Computed values

formula & space group & system & experiment & method & remark & ionisation energy [eV] \\
\hline
RbPb2F5(013) & Immm, #71 & - & - & r2SCAN+rVV10 & - & 6.41 \\
YP5 (yttrium pentaphosphide) & P2_1/m, #11 & (100) surface plane & - & r²SCAN & - & 4.47 \\
As2Se2S(100) & C2/m, #12 & - & - & r2SCAN+rVV10 & - & 5.41 \\
orthorhombic sodium perchlorate(100) & - & - & - & r²SCAN & - & 8.12 \\
ThCN & C2/m & (11-1) surface & - & r²SCAN & - & 4.54 \\
ordered MgTe0.25Se0.75(11-20) & R3m, #160 & - & - & r2SCAN+rVV10 & - & 5.91 \\
olivine-type Mg2SnS4(100) & - & - & - & r²SCAN & - & 6.86 \\
ordered ZnSe0.75S0.25(11-20) & R3m, #160 & - & - & r²SCAN & - & 6.03 \\
Ho3ScO6(21-34) & R-3, #148 & - & - & r2SCAN+rVV10 & 4f levels left out & 5.01 \\
LiSi3P3(010) & Pbam, #55 & - & - & r²SCAN & - & 5.39 \\
Cs2CoF5 & Cmmm & (110) surface & - & r²SCAN & - & 4.53 \\
NaTlS3 & Cmc21 & (110) surface & - & r2SCAN+rVV10 & - & 4.53 \\
KBiO2(010) & C2/c, #15 & - & - & r²SCAN & - & 4.02 \\
K2HgSnSe4 & I-42m & (100) surface & - & r²SCAN & - & 5.86 \\
K3Cu3As2(0001) & R-3m, #166 & - & - & r2SCAN+rVV10 & - & 2.26 \\
Sr2ZnTeO6(110) & C2/m, #12 & - & - & r²SCAN & - & 5.25 \\
Bi2CoFeO6(010) & Cm, #8 & - & - & r²SCAN & - & 6.02 \\
AlN (aluminum nitride) & - & (10-10) surface plane & AlN (P63mc): ionisation energy = 9.5 eV (air-exposed epitaxial film, unchanged after sputter and anneal, synchrotron ARUPS) & r2SCAN+rVV10 & - & 5.83 \\
Ti2Sn3O10 & P21 & (100) surface & - & r²SCAN & - & 8.07 \\
Cs2PdBi2(010) & Cmcm, #63 & - & - & r²SCAN & - & 2.42 \\
Sc2TeSe2 & Immm & (011) surface & - & r²SCAN & - & 5.77 \\
Y2IrO6(100) & P2_12_12_1, #19 & - & - & r²SCAN & - & 5.19 \\
PON9(100) & P2_1/c, #14 & - & - & r2SCAN+rVV10 & - & 7.55 \\
CsDyO2(0001) & P6_3/mmc, #194 & - & - & r2SCAN+rVV10 & 4f levels left out & 2.18 \\